First-principles data

HSE06 on r2SCAN geometries run on non-crystalline InGaZnO₄ formed by cooling at 270 kelvin per picosecond, O atom (bonded to 2 In and 1 Ga; 2.37 Å from the defect) at interstitial H (charge -1; as H on metal; nearest metals Ga at 1.6 Å, Ga at 2.3 Å, In at 2.5 Å, Ga at 3.0 Å and Ga at 3.2 Å) (remark: such values missed their lab check; a learned potential made the glass; usually not the lowest form at this charge) finished: nuclear quadrupole coupling constant C_Q of ¹⁷O = 5.23 MHz